Calculated properties

| Formula | Symmetry | Case | Method | Remark | Result |
|---|---|---|---|---|---|
| La4CuAg2Ga intermetallic | No. 166 | - | PBEsol | - | density of states within about 0.2 eV of the Fermi level 1.026 states/eV per atom |
| MgHg2Zn3Te6 (magnesium mercury zinc telluride) | No. 25 | at a pressure of 3 GPa | PBEsol | - | volume 29.1 Å³/atom |
| Au2CuIn | I4/mmm | - | r2SCAN | - | lattice constant a 4.227 Å; lattice constant c 7.599 Å; density 14.00 g/cm³; mean distance to the nearest neighbour 2.842 Å |
| Fe3As (iron arsenide) | No. 223 | - | optB88-vdW | - | energy of formation 0.00 eV/atom |
| Cr3Al2B2 (chromium aluminum boride) | No. 65 | (001) in-plane biaxial strain of +2% | PET-OMat-S (machine-learned potential) | not the ground state | volume 11.1 Å³/atom |
| MgCd3Se3Te | Amm2 | - | r2SCAN | - | mean electron mass 0.13 m_e |
| BaAu3Ni2 intermetallic | No. 191 | - | vdW-DF-cx | - | calculated band gap 0.00 eV |
| Ni5AuIn2 intermetallic | No. 139 | - | HISS | doubtful | bulk modulus 111 GPa |
| Ba2RuFeO6 (barium ruthenium iron oxide) | No. 123 | ordering with P4/mmm symmetry, 33% of pairs unlike | r2SCAN | - | density 6.790 g/cm³; mean distance to the nearest neighbour 2.140 Å |
| C6H6TlIO2 | No. 2 | lattice parameters set to C6H6AlIO2 values | HSE06+D3 | - | mean distance to the nearest neighbour 1.224 Å; mean distance from the Tl site to its 2 nearest neighbours 2.068 Å |
| ZrMo6P4 | P-6m2 | - | r2SCAN | - | density 8.050 g/cm³; mean distance to the nearest neighbour 2.495 Å; lattice constant a 7.588 Å; lattice constant c 3.271 Å; mean distance from the Mo site to its first shell of neighbours 2.773 Å |
| MnFe8Pd2Ni intermetallic | No. 25 | - | PBEsol | doubtful | density of states within about 0.4 eV of the Fermi level 1.121 states/eV per atom; spin polarisation near the Fermi level -21.48 %; largest spin moment on one atom 2.656 μB |
| Zr2SnS2Se4 | No. 156 | - | HSE06+D3(BJ) | - | hole mass (harmonic mean over directions) 0.293 m_e |
| zinc-blende ZnS | - | - | Stillinger-Weber (force field) | - | energy relative to the P3m1 structure 0.00 meV/atom |
| MnPt7 intermetallic | No. 139 | uniaxial strain ∥ [001]: +2.25%, transverse dimensions constant | PBEsol | - | density of states within about 0.4 eV of the Fermi level 1.157 states/eV per atom; largest spin moment on one atom 3.870 μB |
| InSnSb | I4mm | on the lattice of InSnBi | PBEsol | - | density of states within about 0.2 eV of the Fermi level 0.545 states/eV per atom; elastic constant C11 8.95 GPa; elastic constant C12 45.37 GPa; elastic constant C13 33.11 GPa; elastic constant C33 24.03 GPa; elastic constant C44 19.54 GPa |
| CoPt2Cu2 intermetallic | No. 164 | - | PBEsol | doubtful | magnetocrystalline anisotropy (positive for an easy axis) 0.042 meV/atom; magnetocrystalline anisotropy per volume (positive for an easy axis) 0.517 MJ/m³ |
| ScSi2 | Cmcm | - | vdW-DF2 | - | density of states within about 0.2 eV of the Fermi level 0.399 states/eV per atom |
| CaBi2SnO6 | P-6m2 | - | HSE06 | - | calculated smallest direct gap 2.233 eV |
| Cd4SSe2Te | No. 160 | - | r2SCAN | doubtful: the result may have an error that comes from the set-up or the analysis | mean distance from the Cd site to its first shell of neighbours 2.848 Å |
| CoIr2Si4 (cobalt iridium silicide) | No. 12 | - | PBEsol | - | volume 13.5 Å³/atom |
| C14H22CuN4 | No. 2 | at a pressure of 1 GPa | PBEsol+SOC | - | calculated band gap 0.00 eV |
| Ni7Au2 | P-31m | - | r2SCAN | - | density of states within about 0.2 eV of the Fermi level 1.394 states/eV per atom; spin polarisation near the Fermi level -79.12 %; largest spin moment on one atom 0.780 μB |
| Mn7Ni intermetallic | No. 229 | - | r2SCAN | - | calculated band gap 0.00 eV |